First-principles data

Calculations on the reaction of Rh(CH2CHCH2)3 with PH3 to form Rh(CH2CHCH2)2(PH2) and CH3CHCH2 in the gas phase with ωB97X-D3(BJ) yield a length of the new rhodium–phosphorus bond in the first reaction product of 2.27 Å, a BO_Mayer(Rh–P) of the new bond in product 1 of 0.99, a Hirshfeld atomic charge of rhodium in product 1 of 0.28 e, a length of the newly formed H–C bond in the second product of 1.10 Å and a Mayer bond order of the new H-C bond in the second product of 0.96.